First-principles data

Crystal, Symmetry, Theory, Elastic Debye temperature [K]
TiCu₂Si, F4̄3m, PBEsol, 313.4